DFT results

At the DFT (LDA) level, a gallium substitutional on antimony (GaSb) (6-fold site) in Sb$_{4}$Te$_{3}$ (No. 166) (sublattice concentration 1/16) (remark: doubtful: it includes the strain energy of another functional's geometry) shows an energy of substitution of -0.32 eV.
At the optPBE-vdW level, Ag substituting for Po in PoSe3 (Im-3m) (1 in 16) (remark: doubtful: the k-mesh, or the interpolation on it, may be too coarse) shows an energy of substitution of -0.75 eV.
According to SG4, Bi substituting for Sn in NbMoSn4 (I4/mcm) (1 in 16) (remark: doubtful: it includes the strain energy of another functional's geometry) has an energy of substitution of 0.45 eV.
At the DFT (LDA) level, a tantalum substitutional on scandium (TaSc) in Rh$_{5}$TiSc$_{2}$B$_{2}$ (No. 127) (sublattice concentration 1/8) (remark: doubtful: it includes the strain energy of another functional's geometry) shows an energy of substitution of 1.79 eV.
At the OFR2 level, a ruthenium substitutional on silicon (RuSi) (site 1 of 3) in HP2-silicon(IV) sulfide (No. 14) (sublattice concentration 1/12) (remark: doubtful: it includes the strain energy of another functional's geometry) shows an energy of substitution of 2.46 eV.
At the r2SCAN+rVV10 level, S substituting for P (site 4 of 4) in B3P2Sb (P3m1) (1 in 16) shows an energy of substitution of 1.65 eV.
At the DFT-HSE06 level, an arsenic substitutional on germanium (AsGe) in Ni$_{2}$BaGe (No. 194) (sublattice concentration 1/8) shows an energy of substitution of -0.62 eV.
According to PET-MAD-S 1.6+D3(BJ) (machine-learned potential), C substituting for Se (site 1 of 3) in HfSe3 (P21/m) (1 in 24) has an energy of substitution of 3.65 eV.
According to DFT-r2SCAN, Zn substituting for In (next to 1 P and 3 S) in In5P3S3 (Pm) (1 in 15) has an energy of substitution of 0.87 eV.
At the DFT-HSE06 level, an iodine substitutional on selenium (ISe) (next to 3 In) in SnIn$_{4}$Se$_{8}$ (No. 160) (sublattice concentration 1/16) (remark: doubtful: it includes the strain energy of another functional's geometry) shows an energy of substitution of -0.02 eV.
According to DFT-PBEsol, a zirconium substitutional on tungsten (ZrW) (next to 4 Ag, 4 Al and 4 Cu) in Al$_{3}$CuAg$_{2}$W$_{2}$ (No. 99) (sublattice concentration 1/8) has an energy of substitution of -1.51 eV.
According to vdW-DF2, a lead substitutional on magnesium (PbMg) in SnTi$_{2}$Mg (No. 123) (sublattice concentration 1/8) (remark: doubtful: it includes the strain energy of another functional's geometry) has an energy of substitution of 1.15 eV.
According to DFT-HSE06, an aluminum substitutional on boron (AlB) in Hg$_{2}$CuBSe$_{4}$ (No. 82) (sublattice concentration 1/5) has an energy of substitution of -2.25 eV.
According to DFT-HSE06, a silver substitutional on rhodium (AgRh) (next to 12 Nb and 2 Rh) in Rh$_{3}$Nb$_{13}$ (No. 38) (sublattice concentration 1/6) has an energy of substitution of 2.05 eV.
At the DFT-PBEsol level, a vanadium substitutional on titanium in Ni$_{7}$Ti (No. 225) (sublattice concentration 1/4) shows an energy of substitution of 0.82 eV.
At the DFT-PBEsol level, Cd substituting for In in Au2In (Cmc21) (1 in 12) (remark: doubtful) shows an energy of substitution of 0.14 eV.